Calculated properties

At the r²SCAN-D4/SMD//B3LYP-D4 level, H3PO4-mediated hydrolytic cleavage of the Si–Si bond of the silicon model cluster SiH2F-SiH3 in water (3 further explicit waters, etchant at 1 mol/L, associative path) (remark: this method missed its lab check; the vibrations don't confirm a saddle) shows a ΔG‡ of TS2 (Si–Si scission, 25 °C) measured from the separated reactants of 97.4 kJ mol⁻¹. At the PBEsol on HSE06 geometries level, a B antisite on the N site (B_N) in c-BN (charge -1, spin 1/2, about C3v symmetry, nucleus: N with 4 B at 1.56 Å, 5.18 Å from the atom with the most spin, mean of 3 alike) shows an isotropic ¹⁴N hfcc of 0.99 MHz, an axial part b of the ¹⁴N hyperfine interaction (A∥ = a_iso + 2b) of 0.31 MHz, a ¹⁴N nuclear quadrupole coupling constant of -0.04 MHz and a N↑ − N↓ in the atom's Voronoi cell of 0.004 electrons.